Simulation summary

formula  symmetry  system  method  remark  result
FeB4  Pnnm  dilute Cu solute  r2SCAN  it replaces B  solution energy at the solubility limit 1.65 eV; volume difference relative to the pure host 7.0 Å³ per solute atom
Ni3Sn-type Mn₃Sn  -  dilute Fe impurity  r2SCAN  it replaces Mn  solution energy at the solubility limit 0.21 eV; volume difference relative to the pure host -4.2 Å³ per solute atom; impurity magnetic moment 2.8 μB